| Formula | Space group | System | Functional | Result |
|---|---|---|---|---|
| La4GePTe2 | P2/m, no. 10 | point defect Te_Ge^{×}, 32-atom cell, μ_i = μ_i(pure element) | PET-MAD-S 1.6 (machine-learned potential) | formation enthalpy -1.62 eV |
| Ba2Ti6O13 | C2/m, no. 12 | - | r²SCAN+SOC | DOS within ~0.4 eV of E_F 0.303 states/eV per atom |
| D022 VAl3 | I4/mmm, no. 139 | point defect Ag_V, site fraction 1/9 | r²SCAN+D3(BJ)-ATM | DOS within ~0.4 eV of E_F 0.265 states/eV per atom |
| orthorhombic BaPbO3 | - | point defect Pb_Ba^{×}, 30-atom cell, μ_i = μ_i(pure element) | DFT-PBEsol | formation enthalpy 4.06 eV |
| Co3Ni2 | R-3m, no. 166 | - | DFT (LDA) | calculated bandgap energy 0.00 eV |
| In3AlSb4 | Amm2 | neutral Sb vacancy (next to 2 Al and 2 In), 32-atom cell | DFT-r2SCAN | mean outward displacement of first-shell atoms from the defect site 0.230 Å; max. displacement of host atoms 0.996 Å |
| La2ScGe2 | P4/mbm, no. 127 | point defect Ge_i^{×}, 30-atom simulation cell | DFT-PBEsol | DOS within ~0.4 eV of E_F 0.793 states/eV per atom |
| Co2PtNi2 | - | (110) film, about 7 Å thick (on the ordered crystal's own axes) | DFT-r2SCAN | work function Φ 4.88 eV |